First-principles data

orthorhombic strontium ruthenium oxide SrRuO3 (121) surface in #62 / r2SCAN meta-GGA / surface energy: 1.39 J/m²